Calculated properties

[r2SCAN+rVV10//rev-vdW-DF2] the reaction chd* → cyclo[CH2CHCHCHCHCH]* + H* on Ru(0001) precovered with 1.9 (Cp) per nm², 1.59 nm² cell, chd: 1,3-cyclohexadiene (remark: the same calculation in rev-vdW-DF2 missed its lab check on clean surfaces' barriers): forward activation barrier from the adsorbed reactant = 0.11 eV
[optB88-vdW//rev-vdW-DF2] the reaction Ni(CH2CHCH2)(Cp)* → Ni(Cp)* + CH2CHCH2* on Ni-terminated δ-Ni2Si(100) (axes b < a < c) precovered with 7.6 H per nm², 1.05 nm² cell (remark: the same calculation in rev-vdW-DF2 missed its lab check on clean surfaces' barriers; the layer rearranges into a higher form than its reference, and a lower one may exist; an adsorbate's ring lies on the surface, and has nearly left its metal; close to its periodic image, so may depend on the cell's size; a lower path may have been missed; only an estimate, as no saddle converged): forward activation barrier from the adsorbed reactant = 0.35 eV
[RPBE//rev-vdW-DF2] SiH2Cl(a) → SiHCl(a) + H(a) on Ti5Si3(0001)-Si/Ti (remark: the program warned about an electronic state): forward activation barrier from the adsorbed reactant = 0.51 eV
[r2SCAN+rVV10//rev-vdW-DF2] reaction TiCpCl* → TiCl* + (Cp)* on Si/Ti-terminated C54-TiSi2(131) (axes a < b < c) (remark: the same calculation in rev-vdW-DF2 missed its lab check; the saddle has no imaginary mode on a rigid slab; the surface itself rearranges; DFT didn't follow the whole path): forward activation barrier from the adsorbed reactant = 1.42 eV